Computed values

Calculations on a Nb–Si defect pair ($\mathrm{Nb_{Zr}}$–$\mathrm{Si_{Zr}}$) in baddeleyite (ZrO$_2$) (charge 0, spin 1/2, about C1 symmetry, nucleus: Nb with 7 O at 2.00 to 2.51 Å, part of the defect and with the most spin) with PBEsol on HSE06 geometries (remark: transition-metal guests' couplings missed their lab check; much of the isotropic part may be the PAW potential's error; the PAW potential put a test molecule's isotropic part far off; the orbital term is left out, and may be large) yield a ⁹³Nb isotropic hyperfine coupling constant of -127 MHz.
Calculations on Ga-site Nb ($\mathrm{Nb_{Ga}}$) in zinc-blende GaP [F-43m] (charge +1, spin 1/2, about D2d symmetry, nucleus: Nb with 4 P at 2.42 Å, part of the defect and with the most spin) with r²SCAN on HSE06 geometries (remark: transition-metal guests' couplings missed their lab check; much of the isotropic part may be the PAW potential's error; the PAW potential put a test molecule's isotropic part far off; the orbital term is left out, and may be large; in a test radical the isotropic part was over 25% off the all-electron value) yield a ⁹³Nb isotropic hyperfine coupling constant of -69.5 MHz.
Calculations on an Al–Nb defect pair ($\mathrm{Al_{Hf}}$–$\mathrm{Nb_{Hf}}$) in monoclinic HfO$_2$ (charge -1, spin 1/2, about C1 symmetry, nucleus: Nb with 7 O at 2.02 to 2.25 Å, part of the defect and with the most spin) with r²SCAN on HSE06 geometries (remark: transition-metal guests' couplings missed their lab check; much of the isotropic part may be the PAW potential's error; the PAW potential put a test molecule's isotropic part far off; the orbital term is left out, and may be large; in a test radical the isotropic part was over 25% off the all-electron value) yield a ⁹³Nb isotropic hyperfine coupling constant of -270 MHz.